Compound	Symmetry	System	Functional	Remark	Result	observed
C<sub>18</sub>H<sub>14</sub>O<sub>2</sub>S<sub>2</sub>	P-1	at 4 GPa	PBEsol+D3(BJ)	doubtful	directionally averaged hole effective mass (harmonic mean) 1.245 m₀	-
B8 BaO	-	biaxial ε<sub>∥</sub> = -2%, (10-10) plane	r²SCAN	doubtful: two programs disagree under PBEsol	directionally averaged hole effective mass (harmonic mean) 0.970 m₀	-
C<sub>2</sub>MgN<sub>2</sub>Se<sub>2</sub>	P2<sub>1</sub>/c	-	HSE06+D3(BJ)	-	directionally averaged hole effective mass (harmonic mean) 0.868 m₀	-
C3I6	P-1	on the lattice of C3Br6	HSE06+D3(BJ)	doubtful	directionally averaged hole effective mass (harmonic mean) 0.694 m₀	-
CBr<sub>4</sub>	I-42m	-	LDA+SOC	doubtful	directionally averaged hole effective mass (harmonic mean) 4.732 m₀	-
H<sub>2</sub>Ca<sub>2</sub>O<sub>3</sub>	P-3m1	[11-20] axis strained uniaxially by +1.6%	HSE06	doubtful	directionally averaged hole effective mass (harmonic mean) 1.551 m₀	-
Sn<sub>2</sub>Te<sub>5</sub>	C2/m	-	HLE17	-	directionally averaged hole effective mass (harmonic mean) 0.172 m₀	-
Ga<sub>4</sub>Se<sub>3</sub>S	P6<sub>3</sub>mc	[1-100] axis strained uniaxially by -2.4%	rev-vdW-DF2	-	directionally averaged hole effective mass (harmonic mean) 0.268 m₀; strain energy per atom 4.059 meV/atom; uniaxial stress (tension positive) -2.171 GPa	-
Yb<sub>2</sub>O<sub>2</sub>S	P-3m1	at 3 GPa	GGA-PBEsol	4f levels left out	directionally averaged hole effective mass (harmonic mean) 0.865 m₀; VRH shear modulus G 81.47 GPa; Hill-averaged Young's modulus 207.7 GPa; stiffness matrix element C11 255.8 GPa; stiffness matrix element C12 119.0 GPa	-
ramsdellite TiO<sub>2</sub>	Pnma	[010] axis strained uniaxially by +1.5%	GFN1-xTB (tight binding)	-	directionally averaged hole effective mass (harmonic mean) 1.185 m₀; strain energy per atom 1.720 meV/atom; uniaxial stress (tension positive) 3.723 GPa	unstrained TiO2 (anatase, I41/amd): hole mass 0.8 m_e
C<sub>5</sub>H<sub>5</sub>N<sub>3</sub>S	P-1	-	r2SCAN+D3(BJ)	doubtful	directionally averaged hole effective mass (harmonic mean) 3.742 m₀	-
MgAg<sub>2</sub>SiSSe<sub>3</sub>	Cm	-	WC	-	directionally averaged hole effective mass (harmonic mean) 0.743 m₀	-
HfW<sub>2</sub>Se<sub>8</sub>	P-3m1	-	AK13	-	directionally averaged hole effective mass (harmonic mean) 0.791 m₀	-
PbCd<sub>2</sub>S<sub>3</sub>	P3m1	-	GGA-PBEsol	doubtful	directionally averaged hole effective mass (harmonic mean) 1.338 m₀	-
ZnGaAlSe<sub>3</sub>Te	P1	-	GGA-PBEsol	-	directionally averaged hole effective mass (harmonic mean) 0.281 m₀	-
Hf<sub>2</sub>ZrMoO<sub>8</sub>	P-42m	-	LAK	doubtful	directionally averaged hole effective mass (harmonic mean) 1.565 m₀	-
AlGaO<sub>3</sub>	C2/c	biaxial ε<sub>∥</sub> = +0.8%, (001) plane	GGA-PBEsol	-	directionally averaged hole effective mass (harmonic mean) 2.028 m₀; strain energy per atom 1.102 meV/atom; average in-plane normal stress (+ tensile, − compressive) 2.547 GPa	-
BaSrCaPbSe<sub>4</sub>	P-1	P-1-type ordering	r²SCAN	-	directionally averaged hole effective mass (harmonic mean) 0.666 m₀; energy relative to the P2/m ordering -13.02 meV/atom	-
CuGaSi<sub>2</sub>O<sub>6</sub>	R3	at 10 GPa	HSE06	doubtful	directionally averaged hole effective mass (harmonic mean) 4.056 m₀	-
MgHg<sub>3</sub>Se<sub>2</sub>Te<sub>2</sub>	Cmm2	-	r²SCAN	doubtful: the gap is so narrow that the bands may be inverted	directionally averaged hole effective mass (harmonic mean) 0.108 m₀	-
C<sub>16</sub>H<sub>4</sub>F<sub>6</sub>P<sub>2</sub>Se<sub>2</sub>	P-1	-	LDA	-	directionally averaged hole effective mass (harmonic mean) 2.638 m₀	-
Ba<sub>4</sub>Ca<sub>2</sub>SnGeTe<sub>8</sub>	C2/m	shear strain of +1.5% between the [001] and [010] directions	r²SCAN	doubtful: the result may have an error that comes from the set-up or the analysis	directionally averaged hole effective mass (harmonic mean) 0.869 m₀	-
Li2Ba2PBi	P-6m2	-	GGA-PBEsol	-	directionally averaged hole effective mass (harmonic mean) 0.242 m₀; VRH shear modulus G 25.11 GPa; Hill-averaged Young's modulus 60.87 GPa; stiffness matrix element C11 72.82 GPa; stiffness matrix element C12 19.22 GPa	-
β-SnS	-	biaxial ε<sub>∥</sub> = +1%, (010) plane	r²SCAN	-	directionally averaged hole effective mass (harmonic mean) 0.141 m₀; strain energy per atom 1.755 meV/atom; average in-plane normal stress (+ tensile, − compressive) 1.158 GPa	unstrained SnS (orthorhombic, Pnma): hole mass 0.95 m_e (density-of-states)
C<sub>16</sub>H<sub>8</sub>N<sub>2</sub>	P-1	at 4 GPa	rVV10	-	directionally averaged hole effective mass (harmonic mean) 1.735 m₀	-
Pb3CdSeTe3	Cm	+3% biaxial strain in the (001) plane, other dimensions held	r²SCAN	doubtful	directionally averaged hole effective mass (harmonic mean) 0.349 m₀; strain energy per atom 18.08 meV/atom	-
C<sub>8</sub>H<sub>8</sub>N<sub>18</sub>O<sub>8</sub>	P-1	biaxial ε<sub>∥</sub> = -1%, (001) plane	N12	-	directionally averaged hole effective mass (harmonic mean) 5.736 m₀	-
Ge2SnSiO8	Pmmm	+2% uniaxial strain along [001], other dimensions held	GGA-PBEsol	-	directionally averaged hole effective mass (harmonic mean) 1.514 m₀; strain energy per atom 5.208 meV/atom; uniaxial stress (tension positive) 8.667 GPa	-
Sc2SeTe2	R3m	+2.4% biaxial strain in the (0001) plane	r2SCAN+rVV10	-	directionally averaged hole effective mass (harmonic mean) 0.602 m₀; strain energy per atom 9.423 meV/atom; average in-plane normal stress (+ tensile, − compressive) 2.236 GPa	-
BaSn3O4	P-62c	-	r²SCAN	-	directionally averaged hole effective mass (harmonic mean) 0.844 m₀; VRH shear modulus G 23.17 GPa; Hill-averaged Young's modulus 58.50 GPa; stiffness matrix element C11 53.59 GPa; stiffness matrix element C12 31.47 GPa	-
C<sub>4</sub>H<sub>12</sub>CdI<sub>2</sub>N<sub>4</sub>S<sub>4</sub>	Fdd2	-	rVV10	doubtful	directionally averaged hole effective mass (harmonic mean) 3.104 m₀	-
potassium gold(III) chloride	P2<sub>1</sub>/c, #14	+2.4% [010] uniaxial strain	WC	doubtful	directionally averaged hole effective mass (harmonic mean) 3.044 m₀	-